bare monoclinic HfO2(001), surface Hf atom (bonded to 5 O, and to N of the adsorbate; 0.9 Å below the adsorbate-free surface's top heavy atom) beside intact adsorbed N2, coverage 0.95 per nm² / HSE06 ΔSCF on r2SCAN+rVV10 geometries (remark: its lab check passed, but had no case like this; the surface is metastable, as it has a lower form; less sure for a transition metal in a compound) / core-level Hf 4f7/2 binding-energy shift (relative to the substrate's own line): 0.14 eV